DFT results

With DFT-PBEsol, we obtain for ordered LiAgCl$_{1.5}$Br$_{0.5}$(11$\bar{2}$0) [R3m] (9.5 Å film) a nearest-neighbor distance averaged over all atoms of 2.414 Å, a distance between the top and bottom atomic planes of the slab of 9.290 Å and a shortest nearest-neighbor distance of 2.282 Å.
With DFT-PBE, we obtain for Li$_3$Sc$_2$AlAs$_3$I$_3$(10$\bar{1}$0) [P31m] (6.0 Å film) a nearest-neighbor distance averaged over all atoms of 2.618 Å, a distance between the top and bottom atomic planes of the slab of 5.327 Å and a shortest nearest-neighbor distance of 2.406 Å.